DFT results

[LDA] Al₃Ga₂Mg₂(100) surface (C2/m, #12), film thickness 9.4 Å: vacuum work function = 4.08 eV
[r²SCAN] OsV (Pm3̄m, #221): electronic DOS in a window of about ±0.4 eV centered on the Fermi energy = 1.160 states/eV per atom
[PET-OMat-S (machine-learned potential)] NiPtW (I4mm, #107): average volume per atom = 14.1 Å^3/atom
[HISS] InGa2Sb3 (Cmc21): CBM effective mass = 0.04 m_e
[N12] Ba₄SbTe₂Cl(100) surface (I4/mmm, #139), film thickness 6.9 Å: computed E_g (direct) = 0.998 eV
[PET-OMat-S (machine-learned potential)] MnZr₃Sc₃Sb₂ (P6̄2m, #189): c44 = 53.43 GPa, VRH Poisson's ratio = 0.306
[GGA-PBEsol] GeSi₁₃ (Imm2, #44), neutral Si vacancy defect (site 6 of 7), 70-atom supercell, Ge-rich conditions: E_form = 3.03 eV
[HSE] SnPt₂Sr₂(100) surface (C2/c, #15), film thickness 9.8 Å (remark: doubtful): electronic DOS in a window of about ±0.2 eV centered on the Fermi energy = 0.283 states/eV per atom
[MACE-MPA-0 (machine-learned potential)] Au4Ag3Sn2 (C2/m) (remark: without LO-TO splitting): top zone-centre optical mode = 118 1/cm
[r²SCAN] Co₆Nb₅Ta₂(101̄1) surface (R3̄m, #166), film thickness 12.6 Å: vacuum work function = 4.24 eV
[HSE] RbAg2Cl3 (Immm), (100) surface, 8.5 Å film: computed E_g (direct) = 3.888 eV
[MS0] TlO₄Br(001) surface (Pnma, #62), film thickness 11.4 Å: ionization potential = 7.76 eV
[mBEEF] Sn₂Ge₃Si₇ (Pm, #6), neutral Si vacancy defect (site 1 of 7), 24-atom supercell, referenced to the pure elements (remark: doubtful: it includes the strain energy of another functional's geometry): E_form = 2.59 eV
[r²SCAN] ZnPb3S4 (Pm-3m): average volume per atom = 24.4 Å^3/atom
[SevenNet-l3i5 (machine-learned potential)] HfCo₂Ge₂ (Fmmm, #69): average volume per atom = 14.6 Å^3/atom
[HSE06+D3] ordered MoS₁.₅Te₀.₅ (P2/m, #10): average volume per atom = 19.4 Å^3/atom
[LDA] PbCa₂Br₆, neutral Pb antisite on the Ca site in a sheet, 27-atom simulation cell: ionization potential = 7.27 eV
[r²SCAN] CuBa₂N₂ (I4/mmm, #139), K on the Ba site, on 1 of 10 sublattice sites: electronic DOS in a window of about ±0.4 eV centered on the Fermi energy = 0.614 states/eV per atom
[HISS] Au₄BaAs₂(100) surface (C2/m, #12), film thickness 8.0 Å (remark: doubtful: it includes the strain energy of another functional's geometry): specific surface energy = 0.26 J/m2
[r²SCAN] ordered Cs₀.₈K₀.₂Au(110) surface (P4/mmm, #123), film thickness 8.8 Å: average nearest-neighbor distance = 3.514 Å, slab thickness d between the centres of the outermost atoms = 6.084 Å, shortest interatomic contact = 3.037 Å
[MACE-MPA-0 (machine-learned potential)] hexagonal Ho₂O₃ (remark: not the ground state): formation enthalpy = -3.71 eV per atom [measured: Ho2O3 (C-type (bcc), Ia-3): formation enthalpy = -1881 kJ/mol, or -3.899 eV/atom (298.15 K)]
[PBEsol+DMFT] Ni₄PdCo₃ (R3m, #160): largest screened d-shell local moment in the paramagnetic phase = 1.318 μ_B, largest instantaneous d-shell moment m_inst = 1.792 μ_B
[BEEF-vdW] Fe4ZnGa (C2/m), (110) surface, 3.5 Å film: electronic DOS in a window of about ±0.2 eV centered on the Fermi energy = 1.089 states/eV per atom, spin polarization around the Fermi energy = -62.14 %, maximum atom-resolved spin moment = 2.656 μ_B
[r²SCAN] AuRb₂K₃O₂Te (P4̄m2, #115): CBM effective mass = 0.94 m_e